Calculated properties

V3OF5 (space group C2/m) by r2SCAN+U => mean onsite force constant of the vanadium atoms 266 N/m, mean onsite force constant of the oxygen atoms 151 N/m, mean onsite force constant of the fluorine atoms 125 N/m
BiP4O12 (space group C2/c) by r2SCAN meta-GGA => mean onsite force constant of the bismuth atoms 179 N/m, mean onsite force constant of the phosphorus atoms 905 N/m, mean onsite force constant of the oxygen atoms 358 N/m
Cs2AgF4 (space group Cmce) by r2SCAN meta-GGA => mean onsite force constant of the cesium atoms 35 N/m, mean onsite force constant of the silver atoms 222 N/m, mean onsite force constant of the fluorine atoms 60 N/m
Bi2Ge3O9 (space group P63/m) by r2SCAN meta-GGA => mean onsite force constant of the bismuth atoms 225 N/m, mean onsite force constant of the germanium atoms 586 N/m, mean onsite force constant of the oxygen atoms 256 N/m